Simulation summary

crystal, symmetry, case, theory, remark, result, experiment
TlBiSe2, "R-3m, No. 166", "(11-20) facet, 4.3 Å thick", HSE03, -, calculated minimum direct energy gap 2.164 eV, -
CsFeSe2, "Immm, No. 71", "neutral vacant Cs site (Vac_Cs), vs. pure elements, 32 atoms/cell", LDA, doubtful: it includes the strain energy of another functional's geometry, ΔEf 3.1 eV, -
KBiAlTaO6, P4mm, -, HSE06@PBE, -, calculated bandgap 3.9 eV, -
HfSiO4, "Cmmm, No. 65", "(010) facet, 6.5 Å thick", LDA, -, CBM depth below vacuum 5.8 eV, -
ScInAlN3, Cc, -, GGA-PBE, -, calculated bandgap 2.3 eV, -
Nb2CN, P3m1, "(11-20) surface, 4.9 Å film", PET-OMat-S (machine-learned potential), -, E_surf 1.3 J/m², -
baddeleyite (ZrO2), -, "(010) facet, 5.2 Å thick", r²SCAN, -, E_surf 2.5 J/m², "ZrO2 (monoclinic, P21/c): mean surface energy 2.9 J/m² (surface enthalpy, hydrated surface, averaged over facets, calorimetry on nanoparticles)"
SnGe2, P-3m1, "(10-11) surface, 10.5 Å film, hydrogen-capped", GGA-PBE, -, "distance between the slab's top and bottom atomic planes, not counting H 8.285 Å; minimum interatomic distance excluding H atoms 2.496 Å", -